Calculated properties

Calculations on thermally activated atomic layer deposition of Ir on iridium (211) from Ir(hexafluoroacetylacetonato)(CO)2, O2 and H2 dosed in that order (doses: 10 Pa for 2 s then 100 Pa for 10 s then 100 Pa for 10 s, with 5 s purges, hfac: hexafluoroacetylacetonate) with a mean-field microkinetic model on rev-vdW-DF2 (worse than guessing on published processes) (remark: this model missed its lab check; every site acts as a step edge in the model; the precursor already loosens a ligand as it lands; the model has no sink for the precursor's carbon, so any that stays limits growth; no growth of Ir, with solid C favoured; that may be false, as this functional puts deposition too far uphill; not yet steady) yield a net Ir growth per cycle (100 °C) of 0.020 atoms/nm².